Simulation summary

Compound  Space group  Case  Functional  Remark  Result
diffusion of the O self-interstitial along the (101) twin boundary in monoclinic HfO2  -  charge state -2  r2SCAN meta-GGA  this method missed its lab check; no finite-size charge correction  migration barrier Em, [010] direction 0.72 eV; migration barrier Em, [-101] direction 0.57 eV; migration barrier along the easiest direction, referenced to bulk 0.34 eV
molybdenum phosphide  P-6m2  vacancy-mediated bismuth diffusion, on the Mo sublattice, in a pair with one Mo vacancy  PBEsol on r²SCAN geometries  not checked against measurements; a structure wasn't relaxed in its final electronic state; a saddle isn't fully relaxed; an upper bound; activation energies built on it missed their lab check  in-plane migration barrier, (001) plane 4.13 eV; energy of the highest solute–vacancy exchange transition state above the lowest-energy solute–vacancy pair 1.38 eV
titanium trialuminide  I4/mmm  vacancy-mediated niobium diffusion, starting from Nb_Al + V_Al, lowest-energy pair with Nb moved to the Ti site  optB86b-vdW on r²SCAN geometries  not checked against measurements; activation energies built on it missed their lab check  in-plane migration barrier, (001) plane 1.43 eV; upper bound on the migration barrier for three-dimensional diffusion 1.92 eV; energy of the highest solute–vacancy exchange transition state above the lowest-energy solute–vacancy pair 1.43 eV
AlCTa2  P6_3/mmc  vacancy-mediated nickel diffusion, on the Al sublattice, in a pair with one Al vacancy  optB86b-vdW on r²SCAN geometries  not checked against measurements; a lower path may be missing; activation energies built on it missed their lab check  in-plane migration barrier, (001) plane 0.65 eV; energy of the highest solute–vacancy exchange transition state above the lowest-energy solute–vacancy pair 0.60 eV
Al3Ru2  I4/mmm  vacancy-mediated rhenium diffusion, on the Al sublattice, in a pair with one Al vacancy  r2SCAN meta-GGA  not checked against measurements; activation energies built on it missed their lab check  in-plane migration barrier, (001) plane 1.34 eV; upper bound on the migration barrier for three-dimensional diffusion 4.17 eV; energy of the highest solute–vacancy exchange transition state above the lowest-energy solute–vacancy pair 1.34 eV
AlIr  Pm-3m  vacancy-mediated zinc diffusion, on the Ir sublattice, in a pair with one Ir vacancy  RPBE on r²SCAN geometries  not checked against measurements; an upper bound; activation energies built on it missed their lab check  migration energy for three-dimensional diffusion 4.29 eV; energy of the highest solute–vacancy exchange transition state above the lowest-energy solute–vacancy pair 0.98 eV
N2TaTi  I4_1/amd  vacancy-mediated silver diffusion, alloy with ordered site occupancy, diffusing atom at a N lattice site, forming a pair with a missing N atom  r2SCAN meta-GGA  not checked against measurements; activation energies built on it missed their lab check  activation energy for migration in the [010] direction 2.81 eV; upper bound on the migration barrier for three-dimensional diffusion 2.87 eV; energy of the highest solute–vacancy exchange transition state above the lowest-energy solute–vacancy pair 1.93 eV
cubic indium phosphide  F-43m  N_i diffusion, path: the lowest for long-range travel, charge +1  HSE06 hybrid DFT  a change of spin could lower the barrier  activation energy for migration 1.64 eV
RuTi  Pm-3m  vacancy-mediated nickel diffusion, on the Ru sublattice, in a pair with one Ru vacancy  optB86b-vdW on r²SCAN geometries  not checked against measurements; an upper bound; activation energies built on it missed their lab check  migration energy for three-dimensional diffusion 3.86 eV; energy of the highest solute–vacancy exchange transition state above the lowest-energy solute–vacancy pair 3.20 eV
hafnium diboride  P6/mmm  Sn_i diffusion  optB86b-vdW on r²SCAN geometries  not checked against measurements  in-plane migration barrier, (001) plane 3.31 eV; upper bound on the migration barrier for three-dimensional diffusion 6.10 eV; true interstitial energy above the ground-state configuration on a host lattice site 5.21 eV; migration barrier for purely interstitial diffusion, without occupying a host lattice site 0.93 eV
hafnium nitride  Fm-3m  vacancy-mediated indium diffusion, on the Hf sublattice, in a pair with one Hf vacancy  r2SCAN meta-GGA  not checked against measurements; activation energies built on it missed their lab check  migration energy for three-dimensional diffusion 4.66 eV; energy of the highest solute–vacancy exchange transition state above the lowest-energy solute–vacancy pair 1.76 eV
titanium monosilicide  Pnma  vacancy-mediated chromium diffusion, Ti-site substitution plus Ti vacancy, b < c < a cell convention  r2SCAN meta-GGA  not checked against measurements; activation energies built on it missed their lab check  activation energy for migration in the [010] direction 3.15 eV; upper bound on the migration barrier for three-dimensional diffusion 3.62 eV; energy of the highest solute–vacancy exchange transition state above the lowest-energy solute–vacancy pair 2.47 eV
diffusion of the pair of substitutional S and a vacancy on Si sites along the coincidence interface of Si-terminated NiSi2(111) with O-terminated α-quartz SiO2(0001)  -  7:4 lattice match, 19.1° rotation, strains of 2.4% and 2.4% in SiO2  GGA-PBEsol  the same calculation in r2SCAN missed its lab check; an idealized interface; metastable, as the host can rebuild around the defect; a lower path may exist  migration barrier Em, [-101] direction 3.07 eV; migration barrier Em, [1-21] direction 3.07 eV; migration barrier along the easiest direction, referenced to bulk 1.67 eV; migration barrier in the easiest direction minus the bulk's, plus the segregation energy 0.30 eV
RuAl  Pm-3m  Bi migration by the vacancy mechanism, on Al's site, paired with a vacancy of Al  PBEsol on r²SCAN geometries  not checked against measurements; a structure wasn't relaxed in its final electronic state; an upper bound; activation energies built on it missed their lab check  migration energy for three-dimensional diffusion 3.46 eV; energy of the highest solute–vacancy exchange transition state above the lowest-energy solute–vacancy pair 3.03 eV
niobium  Im-3m  Be_i diffusion  PBEsol on r²SCAN geometries  not checked against measurements; activation energies built on it missed their lab check  migration energy for three-dimensional diffusion 0.25 eV
NiSi2  Fm-3m  Fe migration by the vacancy mechanism, on Ni's site, paired with a vacancy of Ni  optB86b-vdW on r²SCAN geometries  not checked against measurements; activation energies built on it missed their lab check  migration energy for three-dimensional diffusion 4.16 eV; energy of the highest solute–vacancy exchange transition state above the lowest-energy solute–vacancy pair 4.16 eV
palladium silicide  P-62m  Zn_i diffusion  r2SCAN meta-GGA  not checked against measurements; a lower path may be missing  in-plane migration barrier, (001) plane 3.38 eV; upper bound on the migration barrier for three-dimensional diffusion 3.47 eV; solution energy at the highest saddle point, relative to bulk Zn 3.28 eV
diffusion of the interstitial O along the coincidence interface of C54 TiSi2(001) with two sheets of graphene  -  matched at 1:4 surface cells, rotated by 0.1°, graphene strained by -2.8% and -3.4%, with a the shortest axis and c the longest  RPBE+D4  the same calculation in r2SCAN missed its lab check; an idealized interface  migration barrier Em, [110] direction 1.56 eV
hafnium carbide  Fm-3m  Co_i diffusion  RPBE on r²SCAN geometries  not checked against measurements  migration energy for three-dimensional diffusion 0.80 eV; solution energy at the highest saddle point, relative to bulk Co 6.48 eV
diffusion of the pair of substitutional P and a vacancy on Ni sites along the coincidence interface of NiAl(110) with Si-terminated 3C-SiC(111)  -  10:14 lattice match, 10.9° rotation, strains of 1.4% and -0.6% in SiC  RPBE  the same calculation in r2SCAN missed its lab check; an idealized interface  migration barrier Em, [001] direction 2.79 eV
diffusion of the pair of substitutional Cl and a vacancy on N sites along the Σ3 (111)[1-10] symmetric tilt grain boundary in rock-salt TiN  -  -  r2SCAN meta-GGA  not checked against measurements  migration barrier Em, [1-10] direction 3.28 eV; migration barrier Em, [11-2] direction 3.28 eV; migration barrier along the easiest direction, referenced to bulk -0.44 eV; migration barrier in the easiest direction minus the bulk's, plus the segregation energy -1.07 eV
diffusion of the pair of substitutional Cu and a vacancy on Ni sites in bulk CsCl-type NiAl  -  -  RPBE  not checked against measurements  diffusion barrier 2.41 eV
Re  P63/mmc  Au migration by the vacancy mechanism, on Re's site, paired with a vacancy of Re  optB86b-vdW on r²SCAN geometries  not checked against measurements  in-plane migration barrier, (001) plane 1.86 eV; upper bound on the migration barrier for three-dimensional diffusion 2.08 eV; energy of the highest solute–vacancy exchange transition state above the lowest-energy solute–vacancy pair 1.71 eV; solute–vacancy binding enthalpy at 0 K (positive when the pair is bound) 0.27 eV
tungsten disilicide  I4/mmm  Re_i diffusion  optB86b-vdW on r²SCAN geometries  not checked against measurements  in-plane migration barrier, (001) plane 1.33 eV; migration energy for three-dimensional diffusion 1.93 eV